Computed values

[ωB97X-D3(BJ)] gaseous GeCl3(hfac)⁺, doublet, cation of: trichloro(hexafluoroacetylacetonato)germane: Hirshfeld charge of the germanium atom = 0.53 e, minimum Hirshfeld charge on a single Cl atom = -0.01 e, max. Hirshfeld charge on one Cl atom = 0.01 e, Hirshfeld fragment charge of the 1,1,1,5,5,5-hexafluoropentane-2,4-dionato ligand = 0.49 e, Hirshfeld spin population on the Ge atom = 0.01, Hirshfeld spin population per Cl atom = 0.00